Calculated properties

## copper indium oxide (Pna21, #33), external pressure of 8 GPa
PBE+D4 results
relative enthalpy ΔH vs. the P4mm polymorph: -113.4 meV atom⁻¹

## CoO3Sc (P63/mmc, #194), external pressure of 3 GPa
PW91 results
remark: doubtful: it includes the strain energy of another functional's geometry
relative enthalpy ΔH vs. the P4mm polymorph: -318.4 meV atom⁻¹